First-principles data

We ran ωB97X-D3(BJ) on gaseous SnOI2 (name: diiodooxotin) and found that its zero point energy (ZPE) is 0.102 eV.
We ran a mean-field microkinetic model on RPBE//rev-vdW-DF2 (worse than guessing on published processes) on thermal ALD of RuSi on Ru/Si-terminated CsCl-type RuSi(110) from Ru(CO)5, then SiHCl3, then H2 (doses: 10 Pa for 2 s then 100 Pa for 10 s then 100 Pa for 10 s, with 5 s purges) (remark: this model missed its lab check; growth from the precursor alone may be false; the model has no sink for the precursor's carbon, so any that stays limits growth; unlimited, CVD-like growth from an endless supply of gas, off the film's composition) and found that its net Ru growth per cycle at 400 °C is 560 atoms/nm² and its net Si growth per cycle at 400 °C is 0.0083 atoms/nm².
When a C dopant on an O site in MgO (most stable configuration of each charge state) is calculated with hybrid DFT (HSE06) (remark: the supercell may bias an open shell's anisotropy; not checked against measurements), the thermodynamic transition level ε(0/-1) relative to the valence band maximum at a hydrostatic volumetric strain of -1.5% is 3.774 eV, the thermodynamic transition level ε(0/-1) relative to the valence band maximum at a hydrostatic volumetric strain of +1.5% is 3.682 eV, the defect level (0/-1) above E_v with -2% biaxial strain in the (001) plane, in the energetically preferred orientation is 3.746 eV, the defect level (0/-1) above E_v with +2% biaxial strain in the (001) plane, in the energetically preferred orientation is 3.607 eV, the thermodynamic transition level (0/-1) relative to the valence band maximum, uniaxial stress along [110] giving -1% strain, energetically preferred orientation is 3.716 eV and the thermodynamic transition level (0/-1) relative to the valence band maximum, uniaxial stress along [110] giving +1% strain, energetically preferred orientation is 3.666 eV.
When F-43m InP containing 7.3×10²⁰ cm⁻³ of Ge_In defects (3.7% of In sites) (non-SOC calculation, ordered array of charge-neutral dopants, undoped r2SCAN+rVV10 cell parameters) is calculated with HSE06 on r2SCAN geometries (remark: this method missed its lab check), the Burstein–Moss shift of the undoped host at the same electron concentration in the rigid-band approximation is 1.114 eV, the rigid-band electron optical effective mass of the undoped host at equal carrier density is 0.273 m0 and the ħω_p (unscreened, undoped host in the RBA, equal electron density) is 1.92 eV.
When a Si atom (in C3H9Si; bonded to 3 C, and to N of the surface) of reacted SiHMe3 (split into C3H9Si (on N) and H (on Si)) on NH₂/NH-terminated a-Si₃N₄ (4.3 NH₂ nm⁻², 4.3 NH nm⁻²) (surface coverage 0.86 nm⁻²) is calculated with r2SCAN+rVV10 (remark: one small patch, and a learned potential made the glass; the surface is metastable, as it has a lower form; other products may be lower), the shortest Si–C bond is 1.87 angstrom, the maximum Si–C bond length is 1.89 angstrom, the Si–N(surf) bond length is 1.73 angstrom and the Δz above the uppermost heavy atom of the adsorbate-free surface is 1.3 angstrom.
When interstitial F in cubic Dy₂O₃ (each chemical potential set to the energy per atom of the pure element) is calculated with r2SCAN with HSE06 band edges (remark: a lower state may be missing; the guest's 4f shell is frozen; not checked against measurements), the defect formation energy with E_F halfway between the VBM and CBM is -3.54 eV and the equilibrium charge state for a mid-gap Fermi level is -1 e.
We ran LDA on r2SCAN+rVV10 geometries on a shorted capacitor of tetragonal (P42/nmc) HfO2 (100) between Ti-ended TiN(111) electrodes (8 cation planes thick, clamped to the polar phase's lattice, pseudocubic indices, fourfold axis in the plane along the polar phase's long axis, rock-salt TiN strained to fit the film, abrupt single-domain model) (remark: not checked against measurements) and found that its energy relative to the same capacitor with the film in the polar phase is 31 meV per formula unit and its part of the energy relative to the polar capacitor that comes from the two interfaces and the field is -0.49 J/m².
We ran DFT (r2SCAN) on oxygen vacancy (V_O) close to the interface between amorphous SiO₂ and amorphous InGaZnO₄ (model 2) (interface 2, depth 0.5 Å into a-InGaZnO₄, CN(In) = 2, CN(Si) = 1) (remark: one site in one model; one charge is only metastable; the glass itself may hold the carrier; the defect moves or rebonds away from this site; not converged with the cell's size; a lower structure may be missing; the same calculation in HSE06 missed its lab check) and found that its Fermi level above the amorphous InGaZnO₄ VBM at which charge states +2 and 0 have equal formation energy is 2.31 eV.
When a pair of neutral Si and Os atoms in vacuum (lowest-energy state found, ratio of the interatomic potential to the unscreened nuclear repulsion) is calculated with scalar-relativistic r2SCAN (remark: not checked against measurements; lacks spin-orbit coupling, which matters here), the screening function at an interatomic distance of 1.5 Å is 0.000765, the screening function at an interatomic distance of 1.6 Å is 0.000290, the screening function at an interatomic distance of 1.8 Å is -0.000301 and the screening function at an interatomic distance of 2 Å is -0.000569.
When the etch step *RuF4 + *F → RuF5(g) (the Ru is an adatom, and takes F from the terrace) on F-covered Ru(0001) (8.9 F atoms per nm² on the terrace) (periodic surface cell, 1.01 nm² in area) is calculated with RPBE//r2SCAN+rVV10 (remark: not checked against measurements), the ΔE_r for forming the adsorbed products, before they desorb is -0.33 eV.
We ran harmonic transition-state theory on r2SCAN+rVV10//rev-vdW-DF2 on HCOOH(ads) → CHOH(ads) + O(ads) on Mo(110) at an O precoverage of 10.7 nm⁻² (slab area 1.12 × 10⁻¹⁴ cm² per cell) (remark: the same calculation in rev-vdW-DF2 missed its lab check on clean surfaces' barriers; the layer rearranges into a lower form than its reference; the layer has a lower arrangement that the search missed; the barrier may be far too high, as the path may not begin at the reactant's lowest pose; counts from the reactant's rearranged layer; the top may be too high, as its layer is in a higher form than the reactant's) and found that its base-10 logarithm of the forward reaction rate constant in s⁻¹ at 200 °C is -0.4, its base-10 logarithm of the forward reaction rate constant in s⁻¹ at 300 °C is 1.8 and its base-10 logarithm of the forward reaction rate constant in s⁻¹ at 400 °C is 3.4.
We ran ωB97M-V//ωB97X-D3(BJ) on gaseous PtOBr2 (name: dibromooxoplatinum) (remark: not checked against measurements; a ground state's spin is unsure) and found that its adiabatic ionization energy is 9.61 eV, its vertical first electron affinity is 3.69 eV and its adiabatic electron affinity EA_ad is 3.90 eV.
When a C atom (in C4H12NSi; bonded to 2 H, N and C; one of 2 alike) of reacted SiH2(NEt2)2 (split into C4H12NSi (on O) and C4H10N (on Si)) on SiO₂ (amorphous, dried, strained and exposed Si, free OH: 1.4/nm²) (surface coverage 0.69 nm⁻²) is calculated with HSE06 ΔSCF on r2SCAN+rVV10 geometries (remark: not checked against measurements; one small patch, and a learned potential made the glass; the surface is metastable, as it has a lower form; other products may be lower), the core-level C 1s binding-energy shift (relative to C bonded to 2 H, N and C in gaseous SiH2(NEt2)2) is 0.25 eV.
We ran r2SCAN with half a core hole on an O atom (neighbours Ga at 1.87 Å (which has 4 O), In at 2.07 Å (5 O), In at 2.13 Å (4 O); 3.26 Å from the defect) at an O vacancy (charge 0; the missing O was bonded to 2 In and 1 Ga; nearest metals In at 1.9 Å, In at 1.9 Å, Ga at 3.0 Å, In at 3.1 Å and Ga at 3.5 Å) in a-InGaZnO₄ (remark: such values missed their lab check; a learned potential made the glass) and found that its O K-edge onset energy relative to that of the same atom in the defect-free cell is -1.01 eV and its shift of the intensity-weighted mean energy of the O K-edge absorption vs. the same atom with the defect absent is 0.20 eV.
When a polar o-phase (Pca21) ZrO₂ (101) film with 12 layers of metal ions and vacuum on both sides (P ∥ c, 1×2 cell, 1 O²⁻ moved (P− face → P+ face) per 74 Å²) is calculated with r2SCAN+rVV10 (remark: not checked against measurements), the average Bader charge on the cations of cation plane 1, counting from the surface with positive polarization charge is 2.58 e, the average Bader charge on the cations of cation plane 2, counting from the surface with positive polarization charge is 2.66 e, the average Bader charge on the cations of cation plane 3, counting from the surface with positive polarization charge is 2.67 e, the average Bader charge on the cations of cation plane 4, counting from the surface with positive polarization charge is 2.68 e, the average Bader charge on the cations of cation plane 5, counting from the surface with positive polarization charge is 2.68 e and the average Bader charge on the cations of cation plane 6, counting from the surface with positive polarization charge is 2.68 e.
We ran DFT (r2SCAN) on interstitial H in Si₂Ti (Cmcm, #63) (another low-energy site, H with 2 Si and 3 Ti neighbors, 1.77 Å from the nearest ideal Si lattice position) and found that its QTAIM atomic charge q(H) is -0.61 e and its Bader atomic volume of hydrogen is 4.5 Å3.
We ran PBE0-D3(BJ)/SMD//B3LYP-D4 with no outer waters on the aqueous conversion of [WO(O2)(OH)2(H2O)2] (distorted pentagonal bipyramidal, singlet, ligand bound by 2 O) to [WO(O2)(OH)2] (square pyramidal, singlet, ligand bound by 2 O) (balanced by liquid water; ligand, in any protonation state: peroxide) (remark: not checked against measurements) and found that its Gibbs energy change under standard-state conditions at 25 °C is -0.8 kJ mol⁻¹.
We ran rev-vdW-DF2//r2SCAN+rVV10 on HfCl4 adsorbed on a full inhibitor layer of (dimethylamino)trimethylsilane (bound by SiMe3(NMe2) + H* → SiC3H9* + C2H7N; 2.7 per nm²), less one molecule per cell, on amorphous MoO3 with 4.1 OH per nm² (a model of molybdenum's native oxide) (1.46 nm² cell) (remark: not checked against measurements; one patch of a glass that a learned potential made) and found that its adsorption energy of the intact molecule, negative when bound is -0.97 eV.
We ran r2SCAN on PBEsol geometries on randomly placed C atoms on Si sites in NiSi (Pnma) (6.2 per 100 lattice sites, or 12% of the Si sites) and found that its approx. Ni share of PDOS(E_F) is 80 %, its approx. Si share of PDOS(E_F) is 16 % and its approx. C share of PDOS(E_F) is 4 %.
When cleavage through a sheet of Re on Al sites in the (111) plane of Al (Fm-3m) (3.63 Re per nm² or 1 per 4 primitive cells of the plane, neutral cell, cut between atomic planes 2.30 Å apart) is calculated with RPBE on rescaled r2SCAN geometries (remark: not checked against measurements), the relaxed W_sep (total for the two surfaces) is 1.862 J m-2.
We ran transition-state theory on HSE06-D3(BJ)//r2SCAN+rVV10 on the reaction OH* + toluidine → C7H8N* + H2O (toluidine = p-toluidine) on amorphous HfO₂ with 6.7×10¹⁴ OH/cm² (1.19 nm² surface unit cell, gas-phase pressure of 10 Pa) (remark: not checked against measurements; one patch of a glass that a learned potential made; with estimated vibrations) and found that its Arrhenius activation energy for desorption of the gaseous product at 250 °C is 0.85 eV and its log10 of the first-order rate constant for desorption of the gaseous product in s⁻¹ at 250 °C is 8.4.
When Hg₂Pt (P4/mmm, #123) (r2SCAN-optimized geometry) is calculated with LAK + Boltzmann transport with a constant relaxation time (remark: the same calculation in r2SCAN missed its lab check on Hall coefficients for a constant mean free path; the lattice has imaginary phonons at 295 K in one or more functionals; the mean Hall coefficient's sign depends on the scattering that is assumed), the normal Hall coefficient at 295 K (low field along a, negative for n-type conduction) is -1.20 ×10⁻¹⁰ m³/C, the ordinary Hall coefficient R_0 in the low-field limit (T = 295 K, H ∥ c, negative for electrons) is 0.223 ×10⁻¹⁰ m³/C and the direction-averaged initial slope dρ_H/dB of the ordinary Hall resistivity at 295 K (negative if electron-like) is -0.722 ×10⁻¹⁰ m³/C.
When the hydrolysis of the Si–F bond in Si(SiH₃)₃–F (a cluster model of halogen-etched silicon) in aqueous solution (associative pathway in pure water, 6 extra explicit H2O) is calculated with ωB97M-V/SMD//B3LYP-D4 (remark: this method missed its lab check), the electronic energy ΔE of the prereaction complex referenced to the free reactants is -36.9 kJ mol⁻¹, the electronic energy of the intermediate (IM, adduct) relative to the separated-reactant asymptote is -28.8 kJ mol⁻¹, the electronic energy of TS2 (Si-F bond cleavage and H transfer) relative to the separated reactants is 12.9 kJ mol⁻¹ and the ΔE_elec of the product complex vs. separated reactants is -22.8 kJ mol⁻¹.
When Cl atom loss from gaseous TiCl(OH)₃ to form Ti(OH)₃ is calculated with B2GP-PLYP-D3(BJ)//ωB97X-D3(BJ) (remark: not checked against measurements), the ΔE_diss(0 K) is 4.25 eV.